Task: estimate the SevenNet-l3i5 (machine-learned potential) result for Ca2CuB [R3m].
Answer: formation energy per atom 0.04 eV/atom

Task: estimate the r²SCAN+SOC result for hexagonal AlZn3Sr2 [P-6m2].
Answer: formation energy per atom -0.25 eV/atom

Task: estimate the DFT (PBEsol) result for MgSc2Au [Fm-3m].
Answer: formation energy per atom -0.42 eV/atom

Task: estimate the DFT-LDA result for W3Mo [Pm-3n].
Answer: formation energy per atom 0.11 eV/atom

Task: estimate the r2SCAN meta-GGA result for trigonal Rb6Te2SeS [P3].
Answer: formation energy per atom -1.18 eV/atom

Task: estimate the r2SCAN meta-GGA result for GaAl2B2N5 [Cm].
Answer: formation energy per atom -1.03 eV/atom

In the lab, ZnTe (zincblende, F-43m) shows a formation enthalpy of -120.5 kJ/mol (298 K).
Q: What does PET-OMAD-S (machine-learned potential) give for rock-salt ZnTe [Fm-3m]?
A: The formation energy per atom is -0.17 eV/atom.

Task: estimate the r²SCAN+rVV10 result for tetragonal Cu2PtFe [P4mm].
Answer: formation energy per atom -0.08 eV/atom